LiFeCl6 (lithium iron chloride) (space group P-1, No. 2), on the lattice of LiRuCl6 by M08-SO -> calculated energy band gap 2.96 eV
ZnIn3AsTe4 (space group P1, No. 1) by HISS -> calculated energy band gap 1.82 eV
CaPtCuSi2 (calcium platinum copper silicide) (space group I-4m2, No. 119) by HSE06 -> calculated energy band gap 0.00 eV
Ta2Nb2Co4Si3Ge (space group I-42m, No. 121) by mBJ -> calculated energy band gap 1.02 eV
La2ZrScGe2 (space group Immm), at 8 GPa by HSE06 -> calculated energy band gap 0.00 eV
Sn2TiS3Se3 (space group R3, No. 146) by r2SCAN -> calculated energy band gap 0.29 eV
HgSnSe (mercury tin selenide) (space group Cmme, No. 67), -1% biaxial strain in the (001) plane by HISS+SOC -> calculated energy band gap 0.00 eV
PdNiGe (space group P4/nmm), +1.5% biaxial strain in the (110) plane by HSE12s -> calculated energy band gap 0.00 eV